Calculated properties

formula & system & method & remark & result \\
\hline
gaseous MoO2Cl & name: chlorodioxomolybdenum & ωB97M-V//ωB97X-D3(BJ) & - & change in the cation's energy on relaxing from the neutral's geometry -0.32 eV \\
gaseous BMe(NEtMe) & name: (ethylmethylamido)(methyl)boron & ωB97M-V//ωB97X-D3(BJ) & - & change in the cation's energy on relaxing from the neutral's geometry -1.38 eV \\
gaseous TiHCl2 & name: dichlorohydridotitanium & ωB97M-V//ωB97X-D3(BJ) & a ground state's spin is unsure & change in the cation's energy on relaxing from the neutral's geometry -0.51 eV \\
gaseous AlH(OSiH3) & name: hydrido(siloxo)aluminium & ωB97M-V//ωB97X-D3(BJ) & - & change in the cation's energy on relaxing from the neutral's geometry -0.99 eV; change in the anion's energy on relaxing from the neutral's geometry -0.41 eV \\
gaseous Ir(thd) & name: (2,2,6,6-tetramethyl-3,5-heptanedionato)iridium & ωB97M-V//ωB97X-D3(BJ) & - & change in the cation's energy on relaxing from the neutral's geometry -0.03 eV \\
gaseous SiCl2(OH2) & name: aquadichlorosilicon & ωB97M-V//ωB97X-D3(BJ) & - & change in the cation's energy on relaxing from the neutral's geometry -0.96 eV \\
gaseous ZrEt4 & name: tetraethylzirconium & ωB97M-V//ωB97X-D3(BJ) & - & change in the cation's energy on relaxing from the neutral's geometry (the cation is rearranged) -1.47 eV \\
gaseous AlH2I & name: dihydridoiodoaluminium & ωB97M-V//ωB97X-D3(BJ) & - & change in the cation's energy on relaxing from the neutral's geometry -0.28 eV; change in the anion's energy on relaxing from the neutral's geometry -0.50 eV \\
gaseous RhH(CO)4 & name: tetracarbonylhydridorhodium & ωB97M-V//ωB97X-D3(BJ) & - & change in the cation's energy on relaxing from the neutral's geometry -1.02 eV \\
gaseous GaCl2(Me-amd) & name: dichloro(N,N'-dimethylacetamidinato)gallium & ωB97M-V//ωB97X-D3(BJ) & - & change in the cation's energy on relaxing from the neutral's geometry -0.30 eV \\
gaseous NHF & name: fluorohydridonitrogen & ωB97M-V//ωB97X-D3(BJ) & a ground state's spin is unsure & change in the cation's energy on relaxing from the neutral's geometry -0.42 eV \\
gaseous SiCl3(SH) & name: trichloro(sulfanyl)silane & ωB97M-V//ωB97X-D3(BJ) & - & change in the cation's energy on relaxing from the neutral's geometry -0.44 eV \\
gaseous TiOI & name: iodooxotitanium & ωB97M-V//ωB97X-D3(BJ) & - & change in the cation's energy on relaxing from the neutral's geometry -0.55 eV \\
gaseous Nb(SiH3)F4 & name: tetrafluoro(silyl)niobium & ωB97M-V//ωB97X-D3(BJ) & - & change in the cation's energy on relaxing from the neutral's geometry (the cation is rearranged) -2.64 eV; change in the anion's energy on relaxing from the neutral's geometry -0.80 eV \\
gaseous ZrFCl & name: chlorofluorozirconium & ωB97M-V//ωB97X-D3(BJ) & not a one-electron transition, so may not be a spectrum's first strong band & change in the cation's energy on relaxing from the neutral's geometry -0.16 eV \\
gaseous PN & name: phosphorus mononitride & ωB97M-V//ωB97X-D3(BJ) & - & change in the cation's energy on relaxing from the neutral's geometry 0.00 eV; change in the anion's energy on relaxing from the neutral's geometry -0.08 eV \\
gaseous GeCl3(dmae) & name: trichloro(2-dimethylaminoethoxy)germane & ωB97M-V//ωB97X-D3(BJ) & - & change in the cation's energy on relaxing from the neutral's geometry (the cation is rearranged) -2.36 eV \\
gaseous BeCl2 & name: beryllium dichloride & ωB97M-V//ωB97X-D3(BJ) & - & change in the cation's energy on relaxing from the neutral's geometry 0.00 eV \\
gaseous RuCl3 & name: ruthenium trichloride & ωB97M-V//ωB97X-D3(BJ) & - & change in the cation's energy on relaxing from the neutral's geometry -0.20 eV; change in the anion's energy on relaxing from the neutral's geometry -0.77 eV \\
gaseous WSF4 & name: tetrafluorosulfidotungsten & ωB97M-V//ωB97X-D3(BJ) & - & change in the cation's energy on relaxing from the neutral's geometry -0.67 eV; change in the anion's energy on relaxing from the neutral's geometry -0.44 eV \\
gaseous Ru(dmbd) & name: (2,3-dimethylbutadiene)ruthenium & ωB97M-V//ωB97X-D3(BJ) & - & change in the cation's energy on relaxing from the neutral's geometry -0.18 eV; change in the anion's energy on relaxing from the neutral's geometry -0.01 eV \\
gaseous SnMe3(OMe) & name: methoxotrimethyltin & ωB97M-V//ωB97X-D3(BJ) & - & change in the cation's energy on relaxing from the neutral's geometry -0.54 eV \\
gaseous SbBr2(NH2) & name: amidodibromoantimony & ωB97M-V//ωB97X-D3(BJ) & - & change in the cation's energy on relaxing from the neutral's geometry -0.66 eV; change in the anion's energy on relaxing from the neutral's geometry -1.55 eV \\
gaseous Rh(acac)2 & name: bis(acetylacetonato)rhodium & ωB97M-V//ωB97X-D3(BJ) & a ground state's spin is unsure & change in the cation's energy on relaxing from the neutral's geometry -0.31 eV \\
gaseous AlOBr & name: bromooxoaluminium & ωB97M-V//ωB97X-D3(BJ) & - & change in the cation's energy on relaxing from the neutral's geometry -0.27 eV; change in the anion's energy on relaxing from the neutral's geometry -0.67 eV \\
gaseous ZrCl4(OH2) & name: aquatetrachlorozirconium & ωB97M-V//ωB97X-D3(BJ) & - & change in the cation's energy on relaxing from the neutral's geometry -1.13 eV; change in the anion's energy on relaxing from the neutral's geometry -0.58 eV \\
gaseous GeH3(vinyl) & name: vinylgermane & ωB97M-V//ωB97X-D3(BJ) & - & change in the cation's energy on relaxing from the neutral's geometry -0.54 eV \\
gaseous ICl3 & name: iodine trichloride & ωB97M-V//ωB97X-D3(BJ) & - & change in the cation's energy on relaxing from the neutral's geometry (the cation is rearranged) -0.75 eV; change in the anion's energy on relaxing from the neutral's geometry -1.22 eV \\
gaseous WO2(OMe)2 & name: dimethoxodioxotungsten & ωB97M-V//ωB97X-D3(BJ) & - & change in the cation's energy on relaxing from the neutral's geometry -0.63 eV \\
gaseous AlHI2 & name: hydridodiiodoaluminium & ωB97M-V//ωB97X-D3(BJ) & - & change in the cation's energy on relaxing from the neutral's geometry -0.54 eV; change in the anion's energy on relaxing from the neutral's geometry -0.95 eV \\
gaseous IrMe3 & name: trimethyliridium & ωB97M-V//ωB97X-D3(BJ) & - & change in the cation's energy on relaxing from the neutral's geometry -0.08 eV \\
gaseous CF3 & name: trifluoromethyl radical & ωB97M-V//ωB97X-D3(BJ) & - & change in the cation's energy on relaxing from the neutral's geometry -2.11 eV; change in the anion's energy on relaxing from the neutral's geometry -1.20 eV \\